DFT results

Task: estimate the DFT (r2SCAN) result for V3W4Cr [P4/mmm].
Answer: plasma energy ħω_p 6.50 eV, root-mean-square Fermi velocity 6.71 ×10⁵ m/s, ρ0 × λ 8.65 ×10⁻¹⁶ Ω m², lowest free-carrier plasma energy 5.66 eV, maximum Drude plasma frequency 6.88 eV and ρ0λ along the best axis 7.70 ×10⁻¹⁶ Ω m²